First-principles data

When La2CuFeO6 (P21/c) is calculated with r2SCAN+U, the opposite-spin valence band edge below the VBM is 0.51 eV and the absolute difference between majority- and minority-spin CBM energies is 1.70 eV.

We ran HSE06 hybrid DFT on Ac<sub>2</sub>SeSF<sub>2</sub> (P-3m1, No. 164) and found that its computed smallest direct gap is 3.16 eV, its computed band-gap energy (incl. SOC) is 3.01 eV and its computed SOC-corrected minimum direct gap is 3.01 eV.